First-principles data

| Crystal | Case | Theory | Remark | Result |
|---|---|---|---|---|
| substitutional nitrogen at the O site in the 180° polarization domain wall lying on (010) in Pca2_1 HfO2 | with the tetragonal pattern kept and the polar layers in register, at -1% biaxial strain across the polar axis, charge -1, defect at (0.25, 0.75, 0.25) of the non-polar parent's cell, 3-fold O site, one defect per 53 Å² of wall | r2SCAN+rVV10 | not checked against measurements; the wall slides freely from some places; the wall is held partway through a step, so it depends on the defects' spacing; uncorrected for its images' field, which can attract the wall | defect-to-DW binding energy (positive means attraction) 0.254 eV |
| polar orthorhombic (Pca21) ZrO2 with Gd on 12.5% of the cation sites, Ge on 6.25% of the cation sites and compensating vacancies on 3.12% of the O sites | stress-free, one quasi-random Zr26Gd4Ge2O62 cell | r2SCAN+rVV10 | not checked against measurements; the polar phase is strongly distorted | arithmetic mean of the Voigt and Reuss bulk moduli 185 GPa; shear modulus (Voigt–Reuss–Hill average) 81 GPa |
| InGaZnO4 in a low-density amorphous state at 4.75 g/cm³ | Ga atom (neighbours O at 1.82, 1.83, 1.86 and 1.92 Å; nearest metal In at 2.97 Å; 4.2 Å from the defect) at an O vacancy (charge +1; the missing O was bonded to 1 In, 1 Ga and 1 Zn; nearest metals In at 1.7 Å, Zn at 1.9 Å, Ga at 2.7 Å, Zn at 2.9 Å and Zn at 3.6 Å) | HSE06 on r2SCAN geometries | not checked against measurements; a learned potential made the glass; this method's Ga and In couplings were 30 to 70% too small in two measured radicals; the isotropic part lacks core polarization; this form is never the stable one in HSE06 | ⁶⁹Ga isotropic hyperfine coupling constant 82.0 MHz; principal ⁶⁹Ga hyperfine coupling constant of smallest magnitude 78.0 MHz; intermediate-magnitude principal value of the ⁶⁹Ga hyperfine tensor 78.3 MHz; largest-magnitude principal value of the ⁶⁹Ga hyperfine tensor 89.6 MHz |
| β-gallium oxide | gallium vacancy defect, on the Ga site with 4 O neighbours at a mean 1.84 Å, net spin 1 μB at charge -2 and 0 μB at charge -3, in a metastable form at charge -3 | HISS | one charge is never the lowest (negative U); an unsure charge correction; this method missed its lab check | (-2/-3) defect level above the top of the valence band 3.04 eV; (-2/-3) defect level below the bottom of the conduction band 2.35 eV |
| amorphous SiO2 with 4.1 OH per nm² | reaction O-[C3H9Si]* + AlCl3 → O-AlCl2* + [C3H9Si]Cl at a full inhibitor layer of (dimethylamino)trimethylsilane (bound by SiMe3(NMe2) + H* → SiC3H9* + C2H7N; 2.8 per nm²), 1.45 nm² cell, gas at 10 Pa | transition-state theory on ωB97M-V//r2SCAN+rVV10 | not checked against measurements; one patch of a glass that a learned potential made; the slab has a lower form; with estimated vibrations | Arrhenius activation energy of the reaction from the adsorbed state at 250 °C 1.07 eV; log10 of the surface reaction rate constant relative to the adsorbed state, k in s⁻¹, T = 250 °C 2.4; log10 of the reverse rate constant in s⁻¹ at 250 °C 6.5; base-10 logarithm of the reactive sticking coefficient, 250 °C -7.1 |
| the reaction cyclo[CH(SiI2)CHCHCHCH]* → cyclo[CH(SiI)CHCHCHCH]* + I* on Si-terminated Mo3Si(110) | - | RPBE//rev-vdW-DF2 | - | Ea from the adsorbed reactant 0.23 eV |
| HfO2/SiO2 on Si(001) | Si atom (bonded to 1 O at 1.65 Å, 1 Br at 2.24 Å and 2 Si at 2.29 to 2.31 Å; bonded to the added Br; 0.8 Å into the Si from the Si/SiO2 interface at the channel's upper face) at a Si dangling bond (backed by two Si and one O) with added Br (charge 0; 0.2 Å into the Si from the Si/SiO2 interface at the channel's upper face) in a stack | HSE06 ΔSCF | atoms' shifts narrowly missed their lab check; one small model of the interface; the frozen core made Si's shifts 12% too large in test molecules | Si 2p core-level shift relative to the mean binding energy inside defect-free Si 1.60 eV |
| Be-alloyed rock-salt MgO containing 5 Be in place of Mg per 16 formula units | one quasi-random cell, stress-free, space group P1, pseudocubic axes a ≤ b ≤ c | DFT-LDA | not checked against measurements | unit-cell edge length a 3.987 Å; lattice parameter b 4.140 Å; unit-cell edge length c 4.239 Å; V/Z 17.48 Å^3; maximum deviation from 90° of the angles between lattice vectors 1.7 deg |
| amorphous In2O3 | O atom (neighbours In at 2.04 Å (which has 5 O), In at 2.05 Å (5 O), In at 2.14 Å (5 O)), defect-free, quenched sample 2, 1 eV broadening, energy scale calibrated to ZnO's measured peak | r2SCAN with a full core hole | such values missed their lab check; a learned potential made the glass | rising-edge energy at 0.25 Mb in the O K-edge absorption spectrum 531.33 eV; normalized first moment of the O K-edge XAS spectrum over 528–548 eV 538.16 eV; photon energy of the 1st of 3 absorption maxima at the oxygen K edge 533.0 eV; energy of the 2nd of 3 maxima in the oxygen K-edge X-ray absorption spectrum 536.5 eV; O K-edge photoabsorption peak location (no. 3 of 3) 539.7 eV |
| a-HfO2 with an OH site density of 6.7 sites/nm² | reaction O-H* + HfI4 → O-HfI3* + HI at a full inhibitor layer of trimethoxy(propyl)silane (bound by Si(nPr)(OMe)3 + H* → SiC5H13O2* + CH4O; 2.5 per nm²), 1.19 nm² cell, gas at 10 Pa | transition-state theory on optB88-vdW//r2SCAN+rVV10 | not checked against measurements; one patch of a glass that a learned potential made; the separated products may be too high; with estimated vibrations | Ea for desorption of the gaseous product (Arrhenius, 250 °C) 0.44 eV; decadic logarithm of the rate constant for release of the gaseous product from the surface in s⁻¹ at 250 °C 11.2 |
| Mg interstitial in a-Si3N4 | charge 0, mean over cells | r²SCAN | a learned potential made the glass; the guest binds to a flaw of the glass in some cells | Bader charge on the magnesium (Mg) atom before migration 1.72 e; total spin magnetic moment at the initial NEB endpoint 0 Bohr magnetons; d_min(Mg–X), X = any atom, migration initial state 2.02 Å; elastic strain energy of the glass network at the start of migration 4.69 eV |
| elementary step NH2* → NH* + H* on NH-precovered Ru(0001) (9.8 NH/nm²) | 1.02 nm² cell | rev-vdW-DF2 | the barrier may be too high, as the path starts above the reactants' lowest state | transition-state N–H bond length for the bond being broken 1.40 Å; imaginary frequency of the transition state (magnitude, rigid slab) 1102 cm-1; net QTAIM charge on the adsorbate in the transition state -0.53 e; ZPE(TS) − ZPE(reactant state) -0.17 eV |
| monoclinic (P21/c) ZrO2 with Ga on 12.5% of the cation sites and Ta on 12.5% of the cation sites | stress-free, one quasi-random Zr24Ga4Ta4O64 cell | HSE06 on r2SCAN+rVV10 geometries | not checked against measurements | theoretical band-gap energy (counting any defect levels) 4.9 eV |
| isolated neutral Ni–Hg diatomic system | lowest electronic state found | scalar-relativistic r2SCAN | - | ε_HOMO(R = 0.35 Å) -2.68 eV; ε_HOMO(R = 0.4 Å) -2.87 eV; ε_HOMO(R = 0.45 Å) -3.29 eV; ε_HOMO(R = 0.5 Å) -4.82 eV; ε_HOMO(R = 0.6 Å) -5.36 eV; ε_HOMO(R = 0.7 Å) -5.01 eV |
| reaction CoCp(CO)2(g) + 16/7 Al(CH3)3(g) → CoAl(s) + 9/7 Al(CH3)2Cp(g) + 2 CO(g) + 20/7 CH4(g) | - | RPBE//rev-vdW-DF2 | this method missed its lab check, putting depositions too far uphill | ZPE-uncorrected reaction energy (electronic energies only) -0.90 eV; reaction free energy at 200 °C with each gas at 1 bar -2.26 eV; reaction free energy at 300 °C with each gas at 1 bar -2.53 eV; reaction free energy at 400 °C with each gas at 1 bar -2.79 eV |
| cyclo[CCHCHCHCHCH] adsorbed on Si-terminated C54-TiSi2(111) precovered with 18.4 Si per nm² | 1.36 nm² cell | RPBE//rev-vdW-DF2 | the same calculation in rev-vdW-DF2 missed its lab check on clean surfaces; the surface itself rearranges; the layer rearranges into a lower form than its reference; an adsorbed state may be short-lived; the layer is metastable | formation energy ΔEf with respect to gaseous CH4 and H2 6.81 eV; change in E_ads with respect to the pristine surface (positive = less strongly bound) -0.87 eV |
| the reaction CH2* → CH* + H* on Ni(111) | - | harmonic transition-state theory on RPBE//rev-vdW-DF2 | - | log10 of the rate constant of the forward reaction in s⁻¹ at 200 °C 10.4; log10 of the rate constant of the forward reaction in s⁻¹ at 300 °C 10.9; log10 of the rate constant of the forward reaction in s⁻¹ at 400 °C 11.3; log10 kb (s⁻¹ per site, unit coverages) at 300 °C 7.9 |
| the reaction CH2CHCH* → C2H2* + CH2* on Ni-terminated δ-Ni2Si(100) (axes b < a < c) | - | r2SCAN+rVV10//rev-vdW-DF2 | the same calculation in rev-vdW-DF2 missed its lab check; the surface itself rearranges | Ea from the adsorbed reactant 1.15 eV |
| isolated neutral Ti–Cs diatomic system | lowest electronic state found, relative to the separate atoms | scalar-relativistic CCSD(T) | not checked against measurements | energy relative to the separated atoms at R = 0.9 Å 277.7 eV; energy relative to the separated atoms at R = 1 Å 187.1 eV; energy relative to the separated atoms at R = 1.1 Å 125.0 eV; energy relative to the separated atoms at R = 1.2 Å 85.13 eV; energy relative to the separated atoms at R = 1.3 Å 58.72 eV; energy relative to the separated atoms at R = 1.4 Å 41.15 eV |
| an isolated pair of neutral Ga and Re atoms | lowest electronic state found, spin-unrestricted | scalar-relativistic MP2 | unlike r2SCAN's | 2M_S at R = 1.2 Å 0.00 |
| N occupying the oxygen site in amorphous 2:1:3 In-Ga-Zn oxide | charge -1, as a nitride ion, with N bonded to In at 2.12 Å, In at 2.16 Å, In at 2.16 Å, In at 2.22 Å | r²SCAN | a learned potential made the glass | highest defect-mode frequency in the harmonic, fixed-host approximation 589 cm-1; net charge on that N (Bader partitioning) -1.52 e |
| amorphous In-Ga-Zn oxide (In:Ga:Zn = 1:3:2) | Ga atom (bonded to 4 O; 3.78 Å from the defect) at an O vacancy (charge +2; the missing O was bonded to 1 In and 2 Ga; nearest metals Ga at 2.2 Å, In at 2.6 Å, Ga at 3.0 Å, Zn at 3.4 Å and In at 3.5 Å) | HSE06 on r2SCAN geometries | such values missed their lab check; a learned potential made the glass; includes a lasting rearrangement of the glass | ⁷¹Ga quadrupolar coupling constant C_Q -7.7 MHz |
| HfO2 with the monoclinic P21/c structure and dual cation substitution by Lu (6.25%) and Nb (6.25%) | stress-free, one quasi-random Hf28Lu2Nb2O64 cell | DFT-LDA | - | mean static relative permittivity at constant strain 18.2; lowest eigenvalue of the clamped static dielectric tensor 14.7; median principal value of the static relative permittivity tensor, constant strain 19.0; maximum principal static dielectric constant, strain-clamped 21.0 |
| adsorbate-free W(100) | one impact of a neutral 25 eV He atom, incident along the normal, on a line that passes 1.41 Å from W at the top and 1.74 Å from W at the top, slab at 0 K | r2SCAN molecular dynamics | one trajectory, not a mean | kinetic energy of the atoms remaining in or on the target in the last MD frame (215 fs) 1.46 eV; ΔE_pot(t_end = 215 fs) 2.65 eV; heat carried away to the surrounding material via damping during the entire 215 fs simulation 1.01 eV |
| gas-phase silyl group transfer between RhCl(PF3)2 and SiH4 producing Rh(SiH3)(PF3)2 and HCl | - | transition-state theory with Eckart tunneling on r2SCAN-D4//ωB97X-D3(BJ) | not checked against measurements | log10 of the high-pressure-limit rate constant (cm³ molecule⁻¹ s⁻¹) at 100 °C -15.8; log10 of the high-pressure-limit rate constant (cm³ molecule⁻¹ s⁻¹) at 200 °C -14.3; log10 of the high-pressure-limit rate constant (cm³ molecule⁻¹ s⁻¹) at 300 °C -13.6; log10 of the high-pressure-limit rate constant (cm³ molecule⁻¹ s⁻¹) at 400 °C -13.3 |
| gas-phase reaction ZnH(OMe) → ZnH2 + HCHO | - | transition-state theory on PBE0-D3(BJ) | not checked against measurements | log10 of the HPL rate constant k∞ in s⁻¹ at 200 °C -4.0; log10 of the HPL rate constant k∞ in s⁻¹ at 300 °C -1.0; log10 of the HPL rate constant k∞ in s⁻¹ at 400 °C 1.2 |
| gas-phase dissociation AlH(NEtMe) → AlH + NEtMe | - | r2SCAN-D4//ωB97X-D3(BJ) | not checked against measurements | bond cleavage energy at 0 K 2.60 eV |
| gaseous TiCp(NMe2)⁺ | doublet, rearranged, cation of: (cyclopentadienyl)(dimethylamido)titanium | ωB97X-D3(BJ) | - | net atomic charge of titanium in the Hirshfeld scheme 0.64 e; Hirshfeld spin on Ti 0.96 |
| isolated neutral Li–Ru diatomic system | lowest electronic state found, classical scattering by the repulsive part of the potential, by centre-of-mass energy | scalar-relativistic MP2 | not checked against measurements | momentum transfer cross-section σmt at a collision energy of 100 eV 1.88 Å²; momentum transfer cross-section σmt at a collision energy of 300 eV 1.00 Å²; momentum transfer cross-section σmt at a collision energy of 1000 eV 0.443 Å²; momentum transfer cross-section σmt at a collision energy of 3000 eV 0.173 Å² |
| the gas-phase protolysis SnCl4 + N2H4 → Sn(NH2NH)Cl3 + HCl | - | PW6B95-D3(BJ)//ωB97X-D3(BJ) | the same calculation in ωB97M-V missed its lab check on activation energies; the saddle lies below the separated products | singlet TS enthalpy relative to isolated reactants (T = 298 K) 53.5 kJ mol⁻¹ |
| [Co(C2H6O2)(H2O)4]2+ cation in aqueous media | octahedral, quartet, ligand bound by 2 alcohol OH, protonated at coordinated alcohol O ×2; ligand, in any protonation state: ethylene glycol | B3LYP-D4/C-PCM with 12 explicit outer waters | a structure keeps a stray imaginary mode | mean bond length from Co to the ligand's alcohol OH 2.155 Å; mean Co–O(H2O) bond length 2.131 Å; number of solute–H···OH₂ hydrogen bonds to the outer waters 10; total number of HBs accepted from the outer solvating waters 5 |
| displacement of 2 H2O from [Sn(H2O)5]²⁺(aq) by SO4²⁻(aq) to form [Sn(SO4)(H2O)3](aq) | ligand, in any protonation state: sulfate | r2SCAN-D4/SMD//B3LYP-D4 with 12 explicit outer waters | the same calculation in ωB97M-V/SMD missed its lab check; the method's mean absolute error on like measurements is 1.9 log units | common logarithm of the equilibrium binding constant at 25 °C 1.6 |